Simulation summary

With r2SCAN+rVV10, we obtain for barium palladium telluride (BaPdTe₂) in #63 an average volume per atom of 34 Å³ per atom.